Simulation summary

Calculations on an O atom (bonded to 3 Ga at 1.81 to 1.91 Å) in am-Ga$_{2}$O$_{3}$ (sample 8, generated by quenching, no defect introduced) with LAK on r2SCAN geometries (remark: such values missed their lab check; a learned potential made the glass) yield a ¹⁷O quadrupole coupling constant (C_Q) of 5.68 MHz.
With r2SCAN meta-GGA, we obtain for an O atom (bonded to 3 In and 1 Zn; 3.32 Å from the defect) at interstitial H (charge -1; as a hydroxyl; nearest metals In at 2.6 Å, Zn at 2.6 Å, Zn at 2.6 Å, In at 2.7 Å and In at 2.8 Å) in non-crystalline In–Ga–Zn oxide with [In]:[Ga]:[Zn] = 2:1:2 (remark: such values missed their lab check; a learned potential made the glass; it may ionize in a larger cell; metals trap two of the electrons, and in HSE06 such forms are almost never as stable as charge +1) a ¹⁷O quadrupole coupling constant (C_Q) of 1.67 MHz and a η$_{Q}$ of 0.26.
With r2SCAN with semicore states, we obtain for an O atom (bonded to 2 Ga and 1 Zn at 1.84 to 1.95 Å) in amorphous GaZnO_x (Ga/Zn = 5/1) (sample 4, generated by quenching, no defect introduced) (remark: such values missed their lab check; a learned potential made the glass) a ¹⁷O quadrupole coupling constant (C_Q) of 5.67 MHz.
With r2SCAN meta-GGA, we obtain for an O atom (bonded to 4 In; 2.53 Å from the defect) at an O vacancy holding two H (charge 0; as two H on metals; the missing O was bonded to 3 In; nearest metals In at 2.0 Å, In at 2.3 Å, In at 2.5 Å, Zn at 2.9 Å and In at 3.4 Å) in amorphous InZnO_x (In/Zn = 5/1) (remark: such values missed their lab check; a learned potential made the glass) a ¹⁷O quadrupole coupling constant (C_Q) of -2.86 MHz and a η$_{Q}$ of 0.18.
Calculations on an O atom (bonded to 2 Ga and 1 Zn; to 1 In, 2 Ga and 1 Zn without the defect; 2.56 Å from the defect) at an O vacancy with one H 2.8 Å away (charge -1; as H on metal; the missing O was bonded to 1 In, 1 Ga and 2 Zn; the metals nearest to the vacant site are Ga at 1.5 Å, In at 1.8 Å, Zn at 2.7 Å, Zn at 2.9 Å and Zn at 3.0 Å) in non-crystalline In–Ga–Zn oxide with [In]:[Ga]:[Zn] = 3:1:2 with r2SCAN meta-GGA (remark: such values missed their lab check; a learned potential made the glass; it may ionize in a larger cell; metals trap two of the electrons, and in HSE06 such forms are almost never as stable as charge +1) yield a ¹⁷O quadrupole coupling constant (C_Q) of 4.45 MHz and a η$_{Q}$ of 0.14.
With HSE06 on r2SCAN geometries, we obtain for an O atom (bonded to 3 In and 1 Zn; 3.18 Å from the defect) at an O vacancy (charge +2; the missing O was bonded to 3 In and 1 Zn; nearest metals Zn at 2.0 Å, In at 2.4 Å, In at 2.5 Å, In at 2.6 Å and In at 3.3 Å) in amorphous InZnO_x (In/Zn = 2/1) (remark: such values missed their lab check; a learned potential made the glass; the sign means little, as η is near 1) a ¹⁷O quadrupole coupling constant (C_Q) of 3.27 MHz.
Calculations on an O atom (bonded to 3 In at 2.05 to 2.15 Å) in amorphous In-Ga oxide (In:Ga = 2:1) (defect-free, quenched sample 6) with r2SCAN with semicore states (remark: such values missed their lab check; a learned potential made the glass) yield a ¹⁷O quadrupole coupling constant (C_Q) of 4.70 MHz.
Calculations on an O atom (bonded to 3 Ga at 1.78 to 1.96 Å) in amorphous GaZnO_x (Ga/Zn = 2/1) (sample 8, generated by quenching, no defect introduced) with LAK on r2SCAN geometries (remark: such values missed their lab check; a learned potential made the glass) yield a ¹⁷O quadrupole coupling constant (C_Q) of 4.51 MHz.
With r2SCAN with semicore states, we obtain for an O atom (bonded to 2 Ga and 1 Zn at 1.83 to 1.99 Å) in amorphous In-Ga-Zn oxide (In:Ga:Zn = 1:3:6) (defect-free, quenched sample 7) (remark: such values missed their lab check; a learned potential made the glass) a ¹⁷O quadrupole coupling constant (C_Q) of 5.38 MHz.
Calculations on an O atom (bonded to 1 In, 1 Ga and 1 Zn at 1.84 to 2.18 Å) in non-crystalline In–Ga–Zn oxide with [In]:[Ga]:[Zn] = 2:1:3 (sample 7, generated by quenching, no defect introduced) with LAK on r2SCAN geometries (remark: such values missed their lab check; a learned potential made the glass) yield a ¹⁷O quadrupole coupling constant (C_Q) of -4.00 MHz.
Calculations on an O atom (bonded to 1 In and 3 Zn; 3.45 Å from the defect) at an O vacancy holding one H (charge -1; as H on metal; the missing O was bonded to 1 In and 2 Zn; nearest metals Zn at 1.6 Å, Zn at 1.8 Å, In at 1.8 Å, Zn at 2.8 Å and In at 2.9 Å) in non-crystalline In–Ga–Zn oxide with [In]:[Ga]:[Zn] = 1:1:4 with LAK on r2SCAN geometries (remark: such values missed their lab check; a learned potential made the glass; metals trap two of the electrons, and in HSE06 such forms are almost never as stable as charge +1; the sign means little, as η is near 1) yield a ¹⁷O quadrupole coupling constant (C_Q) of -2.36 MHz.
Calculations on an O atom (bonded to 4 In at 2.10 to 2.64 Å) in non-crystalline In–Ga–Zn oxide with [In]:[Ga]:[Zn] = 3:2:1 (sample 8, generated by quenching, no defect introduced) with LAK on r2SCAN geometries (remark: such values missed their lab check; a learned potential made the glass) yield a ¹⁷O quadrupole coupling constant (C_Q) of 2.73 MHz.
Calculations on an O atom (bonded to 3 In and 1 Zn; 2.95 Å from the defect) at interstitial H (charge +1; as a hydroxyl; nearest metals In at 2.5 Å, In at 2.6 Å, In at 2.6 Å, In at 2.7 Å and Ga at 2.8 Å) in non-crystalline In–Ga–Zn oxide with [In]:[Ga]:[Zn] = 4:1:1 with HSE06 on r2SCAN geometries (remark: such values missed their lab check; a learned potential made the glass) yield a ¹⁷O quadrupole coupling constant (C_Q) of -0.52 MHz.
With r2SCAN meta-GGA, we obtain for an O atom (bonded to 2 Ga and 1 Zn; 3.77 Å from the defect) at interstitial H (charge -1; as a hydroxyl; nearest metals Zn at 2.5 Å, In at 2.6 Å, In at 2.7 Å, In at 2.7 Å and In at 2.7 Å) in non-crystalline InGaZnO$_{4}$ formed by cooling at 3 kelvin per picosecond (remark: such values missed their lab check; a learned potential made the glass; metals trap two of the electrons, and in HSE06 such forms are almost never as stable as charge +1; includes a lasting rearrangement of the glass) a ¹⁷O quadrupole coupling constant (C_Q) of 3.97 MHz and a η$_{Q}$ of 0.67.
With r2SCAN with semicore states, we obtain for an O atom (bonded to 1 In and 2 Ga at 1.82 to 2.25 Å) in non-crystalline In–Ga–Zn oxide with [In]:[Ga]:[Zn] = 2:3:1 (sample 3, generated by quenching, no defect introduced) (remark: such values missed their lab check; a learned potential made the glass) a ¹⁷O quadrupole coupling constant (C_Q) of 5.53 MHz.
With HSE06 on r2SCAN geometries, we obtain for an O atom (bonded to 1 Ga and 2 Zn; 3.18 Å from the defect) at interstitial H (charge -1; as H on metal; nearest metals Zn at 1.6 Å, Zn at 2.0 Å, Zn at 2.7 Å, Zn at 2.9 Å and Zn at 3.0 Å) in amorphous Ga-Zn oxide (Ga:Zn = 1:2) (remark: such values missed their lab check; a learned potential made the glass; usually not the lowest form at this charge; includes a lasting rearrangement of the glass) a ¹⁷O quadrupole coupling constant (C_Q) of 4.32 MHz.